crystal & system & theory & Mo-site substitutional solution enthalpy of Pa [eV] & solution energy of Pa on the Mo site at saturation [eV] & misfit volume of substitutional protactinium on the molybdenum sublattice [Å3] & Pa–vacancy binding energy for Pa on the Mo site [eV] \\
\hline
molybdenum (Mo) & dilute solid solution of protactinium & r2SCAN meta-GGA & 0.95 & 0.95 & 6.4 & 0.77 \\